{"compound": "anti-K2NiF4-type Sr4P2O", "method": "GGA-PBE", "magnetic moment [μB/atom]": 0.0}
{"compound": "orthorhombic K2AgTaS4", "space_group": "Fddd", "method": "GGA-PBE", "formation enthalpy [eV/atom]": -1.1}
{"compound": "Al2Se3", "space_group": "Pca21", "experiment": "Al2Se3 (phase not stated): formation enthalpy -135 kcal/mol (298 K)", "method": "HSEsol", "formation enthalpy [eV/atom]": -1.0}
{"compound": "NaCu3TiSe4", "space_group": "P-43m", "method": "r²SCAN", "formation enthalpy [eV/atom]": -0.8}
{"compound": "W4NiB4H", "space_group": "Immm", "method": "r²SCAN", "B0 [GPa]": 333}
{"compound": "tetragonal KRh4Zn2P2", "space_group": "P4/mmm", "method": "r²SCAN", "computed band-gap energy [eV]": 0.0}
{"compound": "LiMnO2", "space_group": "I41/a", "method": "r²SCAN+U", "largest altermagnetic splitting between spin-up and spin-down bands [eV]": 0.47, "average altermagnetic (AM) splitting of opposite-spin bands [eV]": 0.156, "energy by which the lowest altermagnetic ordering is favored over its best non-AM competitor [meV per magnetic atom]": 4.6}
{"compound": "rhombohedral NaLaHf2O6", "space_group": "R3", "method": "r²SCAN", "r2SCAN-calculated ε_inf": 4.25}
{"compound": "monoclinic Na3Mg2SbO6", "space_group": "C2/m", "method": "HSE", "computed band-gap energy [eV]": 5.1}
{"compound": "monoclinic LaPTe", "space_group": "P2_1/m", "method": "r²SCAN", "mean atomic volume [A^3/atom]": 29}
{"compound": "hexagonal TiAuIn", "space_group": "P6_3/mmc", "method": "r²SCAN", "density [g/cm3]": 10.58, "E_hull (compound itself excluded from the hull) [meV per atom]": 42, "cohesive energy per atom [eV/atom]": 3.84, "electronic DOS g(EF) [per eV per atom]": 0.42}
{"compound": "orthorhombic TlInF4", "space_group": "Cmcm", "method": "HSE", "computed band-gap energy [eV]": 4.5}
{"compound": "cubic CsKMg2F6", "space_group": "Fm-3m", "method": "HSE", "computed band-gap energy [eV]": 9.0}
{"compound": "monoclinic K2Be(CO3)2", "space_group": "C2/c", "method": "r²SCAN+rVV10", "formation enthalpy [eV/atom]": -2.0}
{"compound": "tetragonal TiMnFe2Sb2", "space_group": "P-4m2", "method": "GGA-PBE", "mean atomic volume [A^3/atom]": 17}
{"compound": "tetragonal Mg2SnS4", "space_group": "I-4", "method": "r²SCAN", "magnetic moment [μB/atom]": 0.0}
{"compound": "cubic AgCrSe2", "space_group": "Fd-3m", "method": "r²SCAN", "formation enthalpy [eV/atom]": -0.5}
{"compound": "monoclinic SrSiH2", "space_group": "P2_1/m", "method": "r²SCAN+rVV10", "density [g/cm3]": 3.16, "E_hull (compound itself excluded from the hull) [meV per atom]": 57, "cohesive energy per atom [eV/atom]": 3.32, "electronic DOS g(EF) [per eV per atom]": 0.04}
{"compound": "tetragonal Ca3Co3Fe2O12", "space_group": "I4_1/acd", "method": "r²SCAN+U", "maximum atomic magnetic moment μ_max [Bohr magnetons]": 3.67, "Js [T]": 0.15, "energy by which FM order is favored over the best competing order [meV per magnetic atom]": -28}
{"compound": "rhombohedral TlEuS2", "space_group": "R-3m", "method": "r²SCAN", "formation enthalpy [eV/atom]": -1.4}
{"compound": "cubic perovskite TlMnCl3", "space_group": "Pm-3m", "method": "GGA-PBEsol", "bandwidth W of the frontier d manifold [eV]": 2.42, "t_max (frontier d bands) [eV]": 0.333, "energy spread of the frontier d-orbital levels [eV]": 0.71}
{"compound": "Zr2Fe3Ga", "space_group": "P63/mmc", "method": "r²SCAN", "formation enthalpy [eV/atom]": -0.3}
{"compound": "trigonal CdGa2S4", "space_group": "P-3m1", "method": "r²SCAN", "formation enthalpy [eV/atom]": -0.8}
{"compound": "tetragonal CrSCl", "space_group": "I4_1md", "method": "r²SCAN+rVV10", "magnetic moment [μB/atom]": 1.0}